With transition-state theory on r2SCAN+rVV10, we obtain for the reaction [C4H10N]* + MoO2Cl2 → Cl* + [C4H10N]MoO2Cl* at a full inhibitor layer of butylamine (bound by BuNH2 → C4H10N* + ½ H2; 5.6 per nm²) on bare TiN(100) (1.78 nm² cell, gas at 10 Pa) (remark: not checked against measurements; from a constrained structure, not a true saddle; the top may be a constrained point on the way into the layer; with estimated vibrations) an activation energy of the reaction from the adsorbed state, from the local Arrhenius slope at 400 °C of 0.21 eV, a log10 of the forward prefactor in s⁻¹ at 400 °C, with the adsorbed state as the initial state of 12.2, a base-10 logarithm of the unimolecular rate constant from the adsorbed state in s⁻¹ at 400 °C of 10.6, a log k_b (base 10, backward reaction, s⁻¹) at 400 °C of -11.4 and a log10 of the reactive sticking coefficient at 400 °C of -2.1.
Calculations on a C atom (bonded to O and 2 C; one of 2 alike) of intact adsorbed acetylacetone (enol) on Ru(0001) surface with a 1/4 ML p(2×2) oxygen adlayer in hcp hollow sites (coverage 0.99 per nm²) with PBEsol ΔSCF on r2SCAN+rVV10 geometries (remark: its lab check passed, but had no case like this) yield a BE(C 1s) relative to the Fermi edge with single-line experimental calibration of 285.86 eV.
Calculations on ruthenium substituting for zirconium in m-ZrO2 (net spin 1 μB at charge -3 and 0 μB at charge -4, in a metastable form at charge -3) with r2SCAN (remark: one charge is never the lowest (negative U)) yield a ΔQ in the one-dimensional configuration coordinate diagram (-3/-4) of 7.73 amu^½ Å and a maximum ionic displacement between the -3 and -4 charge states of 0.95 Å.
With rev-vdW-DF2, we obtain for the conversion of adsorbed MoO2(NH2)Br2 to adsorbed MoO2(HBr)(NH)Br on Mo/N-terminated β-Mo2N(001) a nitrogen-hydrogen distance in the activated complex (bond being broken) of 2.10 Å, a Br-H separation at the saddle point for the nascent bond of 1.47 Å, a modulus of the imaginary harmonic frequency of the transition structure on a rigid slab of 109 1/cm, a Q_ads^TS (Bader, net) of -1.69 e and a zero-point energy correction to the forward activation energy of -0.18 eV.
With optB88-vdW//rev-vdW-DF2, we obtain for bond scission in Al(CH3)3* to give Al(CH3)2* and CH3* on the Al3Sc(111) slab terminated by Al and Sc and precovered with scandium at 10.3 atoms/nm² (1.16 nm² cell) (remark: the same calculation in rev-vdW-DF2 missed its lab check on clean surfaces' barriers; the barrier may be too high, as the path starts above the reactants' lowest state) a saddle-point energy with respect to the gaseous reactant of -2.08 eV and a difference in gas-referenced transition-state energy between the covered and clean surfaces (covered − clean) of -1.22 eV.
With harmonic transition-state theory on rev-vdW-DF2, we obtain for the surface reaction cyclo[C(CH3)(SiCl)CHCHCHCH](ads) → cyclo[C(CH3)(Si)CHCHCHCH](ads) + Cl(ads) on PtSi(011) (Si termination, b < a < c setting) (remark: this method missed its lab check on barriers; the surface itself rearranges) a log10(k_f/s⁻¹) at 200 °C of 9.9, a log10(k_f/s⁻¹) at 300 °C of 10.3 and a log10(k_f/s⁻¹) at 400 °C of 10.7.
Calculations on a short-circuited Pd(001)/PbTiO3(001)/Pd(001) capacitor with a tetragonal P4mm film (16 cation planes thick, ending in TiO2 below and PbO above, fcc Pd strained to fit the film, abrupt single-domain model, at the top electrode) with spin-polarized r2SCAN+rVV10 on geometries relaxed without spin (remark: the same calculation in r2SCAN+rVV10 missed its lab check; carriers spilled into the film in r2SCAN+rVV10, so barriers and fields reflect a pinned band edge, not the interface; includes any change in the interface's bonding) yield a change in electron Schottky barrier height on polarization reversal (P away from minus toward the electrode) of 0.74 eV.
With scalar-relativistic LDA, we obtain for the Co–Nb pair (neutral atoms, isolated) (lowest electronic state found, relative to the separate atoms) (remark: not checked against measurements) an interaction energy at a separation of 2 Å of -4.937 eV.
With HSE06 on r2SCAN geometries, we obtain for a Ga atom (neighbours O at 1.82, 1.83 and 1.91 Å; nearest metal Ga at 3.07 Å; 1.82 Å from the defect) with the most spin in its sphere at an O vacancy (charge +1; the missing O was bonded to 1 Ga and 2 Zn; nearest metals Ga at 1.8 Å, Zn at 2.0 Å, Zn at 2.3 Å, Ga at 3.2 Å and Ga at 3.5 Å) in non-crystalline In–Ga–Zn oxide with [In]:[Ga]:[Zn] = 1:4:1 (remark: a learned potential made the glass; this form is never the stable one in HSE06) a s-projected atomic spin population (PAW sphere) of 0.102 electrons, an atomic p spin population (PAW sphere) of 0.104 electrons and a net spin of d character in the atom's projector augmented-wave sphere of 0.007 electrons.
With HSE06, we obtain for copper substituting for hafnium in monoclinic HfO2 (net spin 2 μB at charge -1 and 1 μB at charge -2, in a metastable form at charge -1) (remark: such barriers missed their lab check, and real ones can be far lower) a classical thermal barrier for electron capture from the 1D configuration-coordinate model, starting charge state -1 of 1.43 eV.
Calculations on the Si–Si bond-breaking reaction of NH4⁺/F⁻ with Si(OH)3-SiH3, a cluster model for silicon, in water (3 further explicit waters, etchant at 1 mol/L, its parts already together, associative path) with r2SCAN-D4/SMD//B3LYP-D4 (remark: this method missed its lab check) yield an effective activation Gibbs energy at 25 °C (maximum rise above the lowest preceding minimum, reactants included) of 55.1 kJ mol⁻¹ and a log10 of the per-bond transition state theory rate in s⁻¹ at 25 °C with 1 M preformed etchant complex of 3.1.
With a collision-limit estimate on r2SCAN-D4//PBE0-D3(BJ), we obtain for the gas-phase reaction Sn(CF3)4 → Sn(CF3)3 + CF3 (remark: not checked against measurements) a log10 of an upper bound on the high-pressure rate constant in s⁻¹ at 200 °C of -5.0, a log10 of an upper bound on the high-pressure rate constant in s⁻¹ at 300 °C of -0.6 and a log10 of an upper bound on the high-pressure rate constant in s⁻¹ at 400 °C of 2.5.
With r2SCAN-D4/SMD//B3LYP-D4, we obtain for the bond-breaking attack of HF with H3O⁺ on the Si–Si bond of the Si model cluster Si(SiH3)2(OH)-SiH3 in water (3 further explicit waters, etchant at 1 mol/L, its parts already together, associative path) (remark: this method missed its lab check) an effective activation Gibbs energy at 25 °C (maximum rise above the lowest preceding minimum, reactants included) of 125.9 kJ mol⁻¹ and a log10 of the per-bond transition state theory rate in s⁻¹ at 25 °C with 1 M preformed etchant complex of -9.3.
With RPBE-D3//r2SCAN+rVV10, we obtain for Ga(CH3)3* on clean Cu2O(111) (coverage 0.81 per nm², reacted: split into GaC2H6 (on O) and CH3O (with O from the surface, unbound), 1 Ga-C bond opened) (remark: not checked against measurements; other products may be lower) an energy of reactive adsorption from the gas phase, negative for exothermic adsorption of -2.62 eV.
With HSE06, we obtain for β-NiZrH (space group Cmcm) (r2SCAN structure, axes a < c < b) a ballistic conductance per unit area across the (111) plane of 0.824 ×10¹⁵ S/m².
With r2SCAN+rVV10, we obtain for the reaction Mo(NMe2)4 → Mo(NMe2)3* + NMe2* (Mo(NMe2)4 = tetrakis(dimethylamido)molybdenum) at a full inhibitor layer of butanethiol (bound by BuSH → C4H9* + S* + ½ H2; 2.7 per nm²) on W(110) (clean surface) (1.48 nm² cell) (remark: not checked against measurements; an unconfirmed saddle; the inhibitors move aside, over an unknown barrier) a TS energy relative to separated reactants of 0.82 eV, an energy barrier with respect to the adsorbed state of 1.79 eV and a ΔE‡ shift of the TS level by the inhibitor (inhibited − uninhibited, best site on each) of 5.63 eV.
With r2SCAN, we obtain for an O atom (bonded to 4 In; 3.81 Å from the defect) at interstitial H (charge -1; as H on metal; nearest metals In at 1.8 Å, In at 2.0 Å, In at 2.2 Å, In at 3.0 Å and In at 3.4 Å) in In2O3 (amorphous) (remark: such values missed their lab check; a learned potential made the glass; usually not the lowest form at this charge; includes a lasting rearrangement of the glass) a ¹⁷O quadrupolar coupling constant C_Q of -2.16 MHz and a η (EFG) of 0.56.
Calculations on a Ga atom (bonded to 5 O; 3.11 Å from the defect) at an O vacancy holding two H (charge 0; as two H on metals; the missing O was bonded to 1 In and 2 Ga; nearest metals Ga at 1.8 Å, In at 2.1 Å, Ga at 2.5 Å, Zn at 3.3 Å and Ga at 3.4 Å) in non-crystalline In–Ga–Zn oxide with [In]:[Ga]:[Zn] = 2:3:1 with r2SCAN (remark: not checked against measurements; a learned potential made the glass; with the core hole its sign may differ) yield a Ga 1s XPS binding energy shift (initial-state approximation) referenced to the mean of all Ga sites in the defect-free film of -0.41 eV and a Ga 1s BE shift (initial state only, same atom, defective minus pristine) of -0.07 eV.
With HSE06-D3//r2SCAN+rVV10, we obtain for EtSH adsorbed on α-quartz SiO2(0001) with 9.7 geminal silanols per nm² (coverage 0.70 per nm², intact) (remark: the same calculation in r2SCAN+rVV10 missed its lab check) an adsorption energy E_ads (negative = exothermic) of -0.44 eV.
Calculations on an O atom (in C5O5W; bonded to C, and to Mo of the surface) of the adsorbed product of the step W(CO)6 → W(CO)5* + CO* on bare Mo(110) slab (coverage 0.89 per nm²) with r2SCAN+rVV10 (remark: the product may have lower forms) yield a d_O-C of 1.29 Å, an O–Mo bond length to the surface of 2.08 Å and a height along the surface normal, measured from the adsorbate-free slab's topmost heavy atom of 2.2 Å.
With r2SCAN-D4//ωB97X-D3(BJ), we obtain for the electron-impact fragmentation of W(C2H4)(CO)5 gas into the anion W(C2H4)(CO)4⁻ and the cation CO⁺ (remark: not checked against measurements) a thermochemical threshold at 0 K of 13.69 eV.
Calculations on tetrakis(dimethylamido)hafnium adsorbed on a full inhibitor layer of aniline (bound by aniline → C6H6N* + ½ H2; 4.3 per nm²), less one molecule per cell, on clean NiAl(110) surface (0.92 nm² cell) with rev-vdW-DF2//r2SCAN+rVV10 (remark: not checked against measurements; crowded by its periodic images) yield an adsorption energy for molecular (undissociated) adsorption, negative if favourable of -0.72 eV.
Calculations on an O atom (bonded to 1 In, 1 Ga and 1 Zn; 3.21 Å from the defect) at interstitial H (charge -1; as a hydroxyl; nearest metals Zn at 2.6 Å, In at 2.7 Å, Ga at 2.7 Å, Zn at 2.8 Å and Ga at 2.9 Å) in amorphous InGaZnO4 with a low mass density of 4.75 g cm⁻³ with LAK on r2SCAN geometries (remark: such values missed their lab check; a learned potential made the glass; metals trap two of the electrons, and in HSE06 such forms are almost never as stable as charge +1; includes a lasting rearrangement of the glass) yield a ¹⁷O quadrupolar coupling constant C_Q of -3.17 MHz.
Calculations on a Si dangling bond (backed by two Si and one O) near the interface of HfO2/SiO2 on Si(001) (0.6 Å into the Si from interface 1, the upper (001) face of Si against SiO2, total charge 0, reaction: Si-H + H2O → Si-OH + H2) with r2SCAN+rVV10 (remark: one path at one site in one model; not checked against measurements) yield an activation barrier in the forward direction of 3.24 eV.